[DFT-HSE06] C12H8Cl2FeO4S8 [P-1]: calculated least direct gap = 0.66 eV
[DFT-HSE06] Y2CrTiO6 [P21/c]: calculated band gap = 2.1 eV
[r2SCAN+rVV10] CaZn(TeO3)2 [C2/c]: hole mass (at 5° from [101]) = 2.8 m_e, hole mass (at 22° from c) = 7.4 m_e, hole mass (along b) = 15 m_e
[r2SCAN shifted to the HSE06 gap] pyrite FeS2 [Pa-3]: direct absorption at 589 nm = 0.00 per μm, efficiency of an ideal solar cell 0.5 μm thick by direct absorption = 8.0 %
[DFT-r2SCAN] Hf2Mn [Fd-3m]: calculated band gap = 0.0 eV
[DFT-r2SCAN] Y3Pd2Zn7 [R-3m]: colour CIELAB (L*) = 81, colour CIELAB (a*) = 4, colour CIELAB (b*) = 20, colour CIELAB (C*) = 20
[DFT-r2SCAN] Co5SiB2 [I4/mcm]: electrons per atom (filled shells, Co 3d) = 7.8, band centre from the Fermi level (filled shells, Co 3d) = -2.65 eV, electrons per atom (filled shells, Si 3p) = 3.1, band centre from the Fermi level (filled shells, Si 3p) = -4.91 eV, electrons per atom (filled shells, B 2p) = 2.7, band centre from the Fermi level (filled shells, B 2p) = -5.27 eV
[r2SCAN+rVV10] MgAuBi [F-43m]: mean Bader charge (Mg) = 1.60 e, mean Bader charge (Au) = -1.49 e, mean Bader charge (Bi) = -0.11 e
[DFT-r2SCAN] La3NiSi3 [C2/m]: mean Bader basin volume (La) = 24.4 Å³, mean Bader basin volume (Ni) = 16.8 Å³, mean Bader basin volume (Si) = 23.9 Å³
[r2SCAN+rVV10] C15H11ClO2 [P-1]: formation energy = -0.1 eV per atom
[DFT-r2SCAN] YNi2Al5 [Immm]: formation energy = -0.6 eV per atom
[DFT-r2SCAN] Cu2P3O10 [P21/m]: bulk modulus = 95 GPa
[DFT-r2SCAN] Sr2Mg6Al3 [P-62m]: field gradient Vzz (Sr) = -0.42 ×10²¹ V/m², field gradient's asymmetry (Sr) = 0.00, quadrupole coupling size (Sr) = 3.08 MHz, highest NQR line (Sr) = 0.513 MHz, field gradient Vzz (Al) = 0.90 ×10²¹ V/m², field gradient's asymmetry (Al) = 0.87
[DFT-r2SCAN] Y2Pd4InGe3 [P-4m2]: absorption of a small sphere in water (400 to 700 nm) = 25 μm²/μm³, absorption of a small sphere in water (700 to 1350 nm) = 6.3 μm²/μm³
[DFT-r2SCAN] Ni6Zn5Ga [P2/m]: elastic constant (C44) = 92.0 GPa, elastic constant (C55) = 42.7 GPa, elastic constant (C66) = 101 GPa, elastic constant (C15) = -29.8 GPa, elastic constant (C25) = 28.0 GPa, elastic constant (C35) = -0.7 GPa
[r2SCAN+U] Sr2DyMoO6 [P21/c]: Curie temperature without 4f moments = 13 K, mean field temperature without 4f moments = 21 K, Curie Weiss temperature without 4f moments = 21 K, magnon bandwidth = 30 meV, spin wave stiffness = 33 meV Å², exchange stiffness = 0.10 pJ/m